trigonal Al$_{3}$P$_{2}$As (P3m1, #156), +0.5% uniaxial strain along [0001] by PBE+D3(BJ) → average volume per atom 21.1 Å^3/atom
hexagonal NbWTe4 (P-6m2), (0001)-plane biaxial strain: -2% by optB88-vdW → D(E) averaged from about 0.2 eV below to about 0.2 eV above E$_{F}$ 0.653 states/eV per atom
trigonal ordered Hf$_{0.5}$Ti$_{0.5}$S$_{2}$ (P$\bar{3}$m1, #164), +2% biaxial strain in the (0001) plane by LDA → average volume per atom 19.6 Å^3/atom
nitratine (sodium nitrate) by GGA-PBE → density 2.153 g/cm3, average nearest-neighbor distance ⟨d$_{NN}$⟩ 1.503 Å, lattice parameter a 5.163 Å, unit-cell parameter c 17.04 Å, mean distance d$_{avg}$ of the 6 nearest atoms from the Na site 2.442 Å; vs measured: density 2.261 g/cm³ (soda niter, from X-ray cell), a = 5.071, c = 16.818 Å (calcite type (NaNO3 structure), hexagonal cell, 296 K)
tetragonal AuInO (P4/mmm, #123) by SevenNet-l3i5 (machine-learned potential) → frequency of the lowest Γ-point optical mode (negative values denote imaginary frequencies) -73.75 cm-1
rhombohedral ZrHgH$_{6}$ (R$\bar{3}$m, #166) by GGA-PBEsol → average volume per atom 8.2 Å^3/atom
cubic PtRbCsI$_{6}$ (F$\bar{4}$3m, #216) by GGA-PBEsol → average volume per atom 39.2 Å^3/atom
tetragonal Pb$_{3}$Mg$_{2}$As$_{3}$ (P4mm, #99) by MACE-MPA-0 (machine-learned potential) (remark: without LO-TO splitting) → highest Γ-point phonon frequency 212 cm-1
tetragonal CoLiF$_{4}$ (I4$_{1}$/amd, #141) by GGA-PBE → enthalpy of formation -2.10 eV per atom
wurtzite AlAs (P63mc), +3% biaxial strain in the (0001) plane by revPBE+D3(BJ) → strain energy 20.52 meV per atom, average in-plane stress (tensile positive) 4.739 GPa
orthorhombic SnPbMg$_{2}$S$_{4}$ (Cmmm, #65) by LDA → enthalpy of formation -0.92 eV per atom
rhombohedral Nb$_{2}$Hf$_{3}$CN$_{4}$ (R$\bar{3}$m, #166), +5.4% shear strain between [1-100] and [0001] by PET-OMAD-S (machine-learned potential) → strain energy 19.90 meV per atom, shear stress component 10.75 GPa